formula, symmetry, theory, result
tetragonal CrPd5Au2, I4/mmm, r²SCAN, mean Bader basin volume (Cr) 11.0 Å³; mean Bader basin volume (Pd) 15.5 Å³; mean Bader basin volume (Au) 17.8 Å³
rhombohedral La7PCl12, R-3, r2SCAN+rVV10, mean Bader basin volume (La) 23.3 Å³; mean Bader basin volume (P) 29.9 Å³; mean Bader basin volume (Cl) 34.7 Å³